{"formula": "orthorhombic La₂Al₂Ge", "sg": "No. 63", "case": "neutral La vacancy defect (12-fold site), 30-site supercell", "xc": "PBEsol", "density of states within about 0.4 eV of the Fermi level [states/eV per atom]": 0.672}
{"formula": "hexagonal Zr₂NiZn₃", "sg": "No. 194", "case": "(10-10) slab, 13.2 Å slab", "xc": "BEEF-vdW", "work function [eV]": 3.8}
{"formula": "monoclinic CoPtB₂", "sg": "No. 12", "xc": "PBEsol", "density of states within about 0.4 eV of the Fermi level [states/eV per atom]": 0.402, "shear modulus (Hill average) [GPa]": 66.28, "Young's modulus (Hill average) [GPa]": 185.2, "highest zone-centre vibration of the computed cell [cm⁻¹]": 792.3, "Poisson's ratio (Hill average)": 0.397, "longitudinal speed of sound in a polycrystal [km/s]": 5.577}
{"formula": "rhombohedral Co₂PtNi₃", "sg": "No. 166", "case": "(0001) slab, 12.4 Å slab", "xc": "r2SCAN", "density of states within about 0.2 eV of the Fermi level [states/eV per atom]": 0.964, "spin polarisation near the Fermi level [%]": -69.22, "largest spin moment on one atom [μB]": 2.063}
{"formula": "tetragonal YNbSe₄", "sg": "No. 88", "xc": "PET-OMAD-S (machine-learned potential)", "formation energy [eV per atom]": -1.0}
{"formula": "monoclinic Ti₅V₃C₂N₂", "sg": "No. 8", "case": "(010) slab, 3.4 Å slab", "xc": "r2SCAN+rVV10", "density of states within about 0.2 eV of the Fermi level [states/eV per atom]": 0.890}
{"formula": "orthorhombic Zr₃CN", "sg": "No. 44", "xc": "PBEsol", "bulk modulus [GPa]": 180}
{"formula": "tetragonal Li₄Ba₄Bi₃Sb", "sg": "No. 107", "xc": "HSE06", "calculated band gap [eV]": 0.7}
{"formula": "monoclinic ordered Al₀.₂₅In₀.₇₅S", "sg": "No. 6", "xc": "PBEsol", "density [g/cm³]": 4.633, "mean distance to the nearest neighbour [Å]": 2.443, "lattice constant a [Å]": 4.454, "lattice constant b [Å]": 3.849, "lattice constant c [Å]": 10.45, "β of the conventional cell [°]": 90.29}
{"formula": "Sr6Se2TeS3", "sg": "Cm", "xc": "PET-OMAD-S (machine-learned potential)", "shear modulus (Hill average) [GPa]": 28.64, "Young's modulus (Hill average) [GPa]": 71.03, "highest zone-centre vibration of the computed cell [cm⁻¹]": 235.0, "energy of mixing from Sr3SeTe2 and Sr3SeS2 in the P-3m1 structure [meV/atom]": 18.98, "Poisson's ratio (Hill average)": 0.240, "longitudinal speed of sound in a polycrystal [km/s]": 4.405}
{"formula": "BiSb₂GaSe₆", "case": "neutral Se-on-Sb antisite (6-fold site) in a sheet, 20-site supercell", "xc": "PBEsol", "remark": "doubtful", "work function [eV]": 5.5}
{"formula": "LuRhSn", "sg": "P-62m", "xc": "PBEsol", "volume [Å³ per atom]": 20}